Simulation summary

Formula	Symmetry	Case	Functional	Result	measured
rock-salt CaS	Fm-3m	+2.4% uniaxial strain along [001], other dimensions held	PBE+D3(BJ)	hole effective mass (harmonic mean over directions) 0.497 mₑ; energy difference ΔE with respect to the unstrained lattice 5.226 meV per atom; longitudinal stress in uniaxial tension (+) or compression (−) 2.972 GPa	-
Cu2O	#224	-	DFT (PBEsol)	hole effective mass (harmonic mean over directions) 0.345 mₑ	hole mass 0.56 m_e
InAl2As2Sb	I-4m2	on the lattice of GaAl2As2Sb	DFT (PBEsol)	hole effective mass (harmonic mean over directions) 0.169 mₑ	-
NaLi7Se4	#215	-	DFT (PBEsol)	hole effective mass (harmonic mean over directions) 0.614 mₑ; polycrystalline shear modulus in the Voigt-Reuss-Hill approximation 22.22 GPa; Hill-averaged Young's modulus 54.61 GPa; highest Γ-point phonon frequency of the simulation cell 431.6 cm⁻¹; ΔE_mix vs. Fm-3m Li2Se and Fm-3m Na2Se 25.54 meV per atom; VRH Poisson's ratio 0.229	-